DFT results

We ran EAM (force field) on Ti2WAl5 (space group P4/mmm) and found that its G$_{VRH}$ is 25.92 GPa, its E$_{VRH}$ is 71.02 GPa, its c$_{11}$ is 123.8 GPa, its c$_{12}$ is 92.53 GPa, its c$_{13}$ is 77.42 GPa and its c$_{33}$ is 96.84 GPa.
When rhombohedral BAlN$_2$ (space group R-3m) is calculated with DFT (PBEsol), the m$_e$* is 0.44 m0.
We ran PBEsol on HSE06 bands + spin-orbit coupling on gallium(III) phosphide (biaxially strained by -0.75% in the (001) plane) and found that its one-third of the trace of the electron mobility tensor at 300 K is 351.7 cm² V⁻¹ s⁻¹, its average in-plane electron mobility at 300 K (strain plane) is 286.2 cm² V⁻¹ s⁻¹, its out-of-plane electron mobility at 300 K under in-plane strain is 482.6 cm² V⁻¹ s⁻¹, its one-third of the trace of the hole mobility tensor at 300 K is 307.2 cm² V⁻¹ s⁻¹, its μ$_p$ (∥ strained plane, avg., 300 K) is 320.6 cm² V⁻¹ s⁻¹ and its μ$_h$ (300 K, perpendicular to the strained plane) is 280.6 cm² V⁻¹ s⁻¹. As measured, GaP (zincblende, F-43m) has an electron mobility of 200 cm²/(V s) (300 K, donor density about 1e15 cm-3). As measured, unstrained GaP (F-43m) has a hole mobility of 150 cm²/(V s) (298 K).
When cubic copper tantalum selenide (space group P-43m) (lattice fixed to that of Cu$_3$VSe$_4$) is calculated with DFT (PBEsol), the lowest zone-centre optic mode frequency (negative when imaginary) is 75.61 cm^-1, the direction-averaged optical dielectric constant is 7.901, the directionally averaged long-wavelength refractive index is 2.811 and the refractive index difference n$_e$ − n$_o$ is 0.000.
When rhombohedral Al$_4$PSb$_3$ (space group R3m) is calculated with DFT (LDA), the theoretical smallest direct gap is 0.221 eV.
We ran DFT (PBE) on tetragonal BeZnS$_2$ (space group P-4m2) (-1.2% [001] uniaxial strain) and found that its hole effective mass (harmonic mean over directions) is 0.447 m0, its energy difference ΔE with respect to the unstrained lattice is 0.688 meV atom⁻¹ and its uniaxial normal stress (compression negative) is -0.998 GPa.
When cubic AuAgLi$_2$ (space group Fm-3m) is calculated with vdW-DF-cx, the volume is 15 Å^3/atom.
When fluorite-type NbH2 (space group Fm-3m) is calculated with PET-OMAD-S (machine-learned potential), the c$_{11}$ is 184.6 GPa, the c$_{12}$ is 193.2 GPa and the c$_{44}$ is 26.25 GPa.
When fcc zirconium is calculated with PW91, the electronic DOS in a window of about ±0.2 eV centered on the Fermi energy is 1.428 states/eV per atom, the mean carrier speed at the Fermi energy is 5.085 10⁵ m/s, the Drude ħω_p (rms average over x, y and z) is 6.890 eV and the direction-averaged ρλ is 5.680 10⁻¹⁶ Ω m².
We ran DFT (r2SCAN) on tetragonal Sc$_2$AlC$_2$ (space group I4/mmm) and found that its volume is 14 Å^3/atom.
We ran EAM (force field) on tetragonal PtAl$_4$ (space group I4/mmm) and found that its bulk modulus B$_0$ is 104 GPa.
When aluminum antimonide (+1.5% [110] uniaxial strain) is calculated with PBEsol on HSE06 bands + spin-orbit coupling, the one-third of the trace of the electron mobility tensor at 300 K is 327.0 cm² V⁻¹ s⁻¹, the μ$_e$ along the stress axis at 300 K is 630.4 cm² V⁻¹ s⁻¹, the average electron mobility perpendicular to the stress at 300 K is 175.3 cm² V⁻¹ s⁻¹, the one-third of the trace of the hole mobility tensor at 300 K is 787.5 cm² V⁻¹ s⁻¹, the longitudinal hole mobility μ$_h$ (along the stress, T = 300 K) is 395.1 cm² V⁻¹ s⁻¹ and the mean transverse hole mobility μ$_h$ (⊥ loading axis, T = 300 K) is 983.7 cm² V⁻¹ s⁻¹. In the lab, unstrained AlSb (F-43m) shows a hole mobility of 0.042 m²/(V s) (300 K, pure). In the lab, unstrained AlSb (ZnS type, F-43m) shows an electron mobility of 200 cm²/(V s).
When Zr2NbCN2 (space group P-3m1) is calculated with DFT (r2SCAN), the ρ is 7.334 g/cc, the mean NN distance is 2.272 Å, the lattice parameter a is 3.237 Å, the unit-cell edge length c is 7.871 Å and the average distance from the Nb site to its 6 nearest neighbors is 2.239 Å.
We ran DFT (PBEsol) on tetragonal IrCuAl$_4$ (space group I422) and found that its ρ$_0$ × λ (∥ c) is 15.75 10⁻¹⁶ Ω m².
When rhombohedral NaNCO (space group R3m) is calculated with WC, the hole effective mass (harmonic mean over directions) is 2.525 m0.
We ran DFT (r2SCAN) on CaBe2P2 (space group P-3m1) and found that its m$_e$* is 0.42 m0.
We ran DFT (r2SCAN) on cubic rubidium selenide (biaxially strained by +1.5% in the (001) plane, cell otherwise fixed) and found that its mean NN distance is 3.522 Å, its shortest Rb–X distance (X in the first shell) is 3.522 Å and its longest Rb–X distance (X = first-shell neighbor) is 3.522 Å.
When brucite MgH2O2 (space group P-3m1) (at 6 GPa) is calculated with GW (G0W0@PBE), the theoretical band gap is 8.1 eV.
When rock salt lithium chloride (space group Fm-3m) is calculated with DFT (PBEsol), the bulk modulus B$_0$ is 35 GPa. When it is measured, the bulk modulus is 29.8 GPa (rocksalt, 298 K, isothermal, from compiled compressibilities).
When tetragonal Sr$_2$ZnN$_2$ (space group I4/mmm) (biaxially strained by +2.25% in the (001) plane, cell otherwise fixed) is calculated with RPBE (remark: doubtful), the hole effective mass (harmonic mean over directions) is 0.848 m0.
When hexagonal close-packed zinc (biaxially strained by -2.4% in the (0001) plane) is calculated with DFT (PBEsol), the electronic DOS in a window of about ±0.2 eV centered on the Fermi energy is 0.206 states/eV per atom, the Drude ħω_p (rms average over x, y and z) is 9.203 eV, the basal-plane Drude plasma energy ħω_p is 8.760 eV, the Drude plasma energy ħω_p along the c axis is 10.03 eV, the direction-averaged ρλ is 9.026 10⁻¹⁶ Ω m² and the ρλ perpendicular to the c-axis is 9.502 10⁻¹⁶ Ω m². When unstrained Zn (P63/mmc) is measured, the plasma energy is 10.01 eV.
When cubic CsCdH$_3$ (space group Pm-3m) is calculated with DFT (r2SCAN), the volume is 16 Å^3/atom.
When cubic NaLi$_3$I$_4$ (space group Pm-3m) is calculated with rSCAN, the polycrystalline transverse sound velocity is 1.778 km/s and the θ$_D$ from elastic constants is 190.5 K.
We ran revPBE on MgHgS2 (space group P-4m2) (-1% uniaxial strain along [001]) and found that its m$_e$* is 0.17 m0.